The (001) surface of Pd2AsSe (P21/c) (8.5 Å film) was studied in r2SCAN, where its surface energy equals 0.82 J/m².
Rb2NiBi2 intermetallic (Cmcm, No. 63) was studied in PET-OMat-S+D3(BJ) (machine-learned potential), where its formation energy equals -0.15 eV per atom.
Sc2RuIn intermetallic (P4/mmm, No. 123) was studied in r2SCAN, where its density of states within about 0.2 eV of the Fermi level equals 0.313 states/eV per atom.
PdAu5Cu8 intermetallic (Cmmm, No. 65) was studied in EAM (force field), where its volume equals 14.1 Å³ per atom.
BeZn3Se3S (R3m) was studied in PBEsol, where its bulk modulus equals 72 GPa.
LaPtPd4 intermetallic (Cmmm, No. 65) was studied in SG4, where its density of states within about 0.4 eV of the Fermi level equals 0.722 states/eV per atom, its shear modulus (Hill average) equals 63.43 GPa, its Young's modulus (Hill average) equals 168.1 GPa, its Poisson's ratio (Hill average) equals 0.325, its longitudinal speed of sound in a polycrystal equals 4.569 km/s and its transverse speed of sound in a polycrystal equals 2.326 km/s.
The (001) surface plane of Ti3TaMo8 intermetallic (Immm, No. 71) (9.5 Å thick) was studied in r2SCAN, where its work function equals 4.09 eV.
Within HSE12s, CoCu3Ni intermetallic (Cm, No. 8) (remark: doubtful: it relaxed to a cell whose proportions differ from the given one's by over 8%) is found to have a volume of 12.5 Å³ per atom.
A neutral vacancy on the Sn sublattice (V_{Sn}) (5-fold site) in Sr2Cu4GaSn3 intermetallic (P-4m2, No. 115) (30-atom supercell) was studied in HSE06, where its density of states within about 0.4 eV of the Fermi level equals 0.378 states/eV per atom.
Within HSE06, a neutral vacancy on the Rh sublattice (V_{Rh}) in ScRhNi4 intermetallic (F-43m, No. 216) (24-atom cell, chemical potentials of the pure elements) (remark: doubtful: it includes the strain energy of another functional's geometry) is found to have a formation energy of 1.90 eV.
Within HSE06, K4Ba4Hg4Bi3Sb (P-43m) is found to have a volume of 37.3 Å³ per atom.
The (100) surface plane of scandium aluminum silicide (ScAl2Si) (I-4m2, No. 119) (3.9 Å thick) was studied in HISS, where its density of states within about 0.2 eV of the Fermi level equals 0.556 states/eV per atom.
Within r2SCAN, V6AlGe (Pm-3) is found to have a density of states within about 0.4 eV of the Fermi level of 1.195 states/eV per atom, a spin polarisation near the Fermi level of -16.55 % and a largest spin moment on one atom of 0.308 μB.
Within r2SCAN, a neutral vacancy on the Sb sublattice (V_{Sb}) (site 7 of 8) in ordered In0.5Ga0.25Al0.25Sb (Pm, No. 6) (32-atom supercell) is found to have a mean outward shift of the defect site's first shell of neighbours of -0.285 Å and a largest shift of a host atom of 0.851 Å.
Within r2SCAN+rVV10, a neutral vacancy on the O sublattice (V_{O}) in Br4OTlW (C2/m, No. 12) (28-atom supercell) is found to have a density of states within about 0.4 eV of the Fermi level of 0.578 states/eV per atom.
A neutral S-on-Br antisite in a sheet of ZrSHBr (48-atom cell) was studied in PBEsol (remark: doubtful), where its work function equals 6.64 eV.